compound & space group & case & method & remark & calculated VBM–CBM gap [eV] \\
\hline
WNi3Zn2 & P4/mmm & - & HSE06 & - & 0.00 \\
Cs4RuO4 & - & (010) film, about 13 Å thick (on the ordered crystal's own axes), with S for the outermost O & HSE06 & doubtful & 0.34 \\